Simulation summary

## NiCoMo2Ti8 in #139
PBEsol results
V/N: 14.8 Å³/atom

## NiCuYP2 in #119, using the CaCuNiP2 cell parameters
HSE06 results
theoretical energy gap: 0.00 eV